First-principles data

r²SCAN+rVV10 predicts that the reaction Si-C + NH3 → Si-NH2 + H-C of one molecule with one Si-C bond in amorphous SiOCN with 11% H (modelled as Si40O40N18C10H14) (at one 1.89 Å bond picked for a low transition state, with the attacked Si bonded to 2 O, 1 N and 1 C, and the leaving C to 2 H and 2 Si at angles of 101°, 111° and 118° to the bond, at the transition state) (remark: the glass is a bond-switching model) has an imaginary vibrational frequency with the remaining glass atoms frozen of 307 cm⁻¹, a Si–C distance for the scissile bond (attacked to departing atom) of 2.86 Å, a Si–N_mol distance at the attacked Si of 1.86 Å, a distance between the attacking molecule's nitrogen and the transferring hydrogen of 1.05 Å and a distance of the transferred hydrogen atom from the leaving carbon atom of 1.92 Å.

HSE06 predicts that a Ga_i center in cubic GaP (charge 0, spin 1/2, about Cs symmetry, nucleus: P with 4 Ga at 2.30 to 2.38 Å, 2.3 Å from the atom with the most spin) (remark: this charge is never the stable one; the state is in doubt; the isotropic part lacks core polarization) has an eigenvalue of A(³¹P) closest to zero of 123 MHz, a ³¹P hyperfine parameter A_yy (principal value of intermediate magnitude) of 124 MHz and a largest-magnitude eigenvalue of A(³¹P) of 177 MHz.

PBEsol on HSE06 geometries predicts that the model's only O atom bonded to three In in the amorphous InGaZnO4 in a stack of model 2 of an amorphous SiO2 film on amorphous InGaZnO4 (remark: atoms' shifts narrowly missed their lab check; one small model of the interface) has an O 1s ΔBE (initial state) vs. the a-InGaZnO4 interior average of -0.29 eV.

r²SCAN+rVV10 on rescaled r²SCAN geometries predicts that a F_i center in WN [Pm-3m] (F pushes one N aside and takes its lattice position, HF/H2 atmosphere at 1 bar of each gas, barring compound formation) (remark: not checked against measurements; the lowest interstitial has a host atom off its site, which may take a high barrier to reach; in the undisturbed crystal it would dissolve less, bind to vacancies much more strongly and perhaps move faster) has a log10 of the fluorine solubility (atoms per host atom) at 100 °C of -24.7, a log10 of the fluorine solubility (atoms per host atom) at 400 °C of -15.6 and a log10 of the fluorine solubility (atoms per host atom) at 800 °C of -11.3.